With r²SCAN, we obtain for B bound to the Ti vacancy in C1 N1 Ti2 [I4₁/amd] (remark: not checked against measurements) a log10 of the vacancies per host atom needed to trap half of the B (100 °C) of -58.8, a log10 of the vacancies per host atom needed to trap half of the B (400 °C) of -32.8 and a log10 of the vacancies per host atom needed to trap half of the B (800 °C) of -20.8.

Calculations on a surface O atom (bonded to 3 Hf, and to B of the adsorbate; 3.0 Å below the adsorbate-free surface's top heavy atom) beside intact adsorbed BCl3 on F-terminated amorphous HfO₂ (6.7 F nm⁻²) (coverage 0.84 per nm²) with r²SCAN ΔSCF on r²SCAN+rVV10 geometries (remark: its lab check passed, but had no case like this; one small patch, and a learned potential made the glass; the surface is metastable, as it has a lower form) yield a core-level O 1s binding energy (from the vacuum level of the adsorbate-free surface, calibrated to one measured line) of 537.42 eV, a core-level O 1s binding-energy shift (relative to the substrate's own line) of 1.79 eV, an initial-state part of the O 1s shift (relative to the substrate's own line) of 1.32 eV and a final-state (screening) part of the O 1s shift (relative to the substrate's own line) of 0.47 eV.

With RPBE//r²SCAN+rVV10, we obtain for a neutral S atom on Ge's site in chlorine-covered germanium (110) surface (1.36 nm² cell) (remark: r2SCAN+rVV10 missed its lab check; includes the strain of a crowded layer) a segregation energy from the sixth atomic layer to the top atomic layer (negative if favourable) of -0.79 eV, a segregation energy from the sixth atomic layer to the third atomic layer (negative if favourable) of -0.75 eV and a segregation energy from the sixth atomic layer to the top atomic layer, with that site's Cl gone to the gas as ½ Cl2 (negative if favourable) of -0.79 eV.

With B2GP-PLYP-D3(BJ)//ωB97X-D3(BJ), we obtain for the gas-phase dissociative ionization e⁻ + CoCp(NMe3) → CoCp + NMe3⁺ + 2 e⁻ (remark: not checked against measurements) a thermochemical threshold energy at 0 K of 9.22 eV.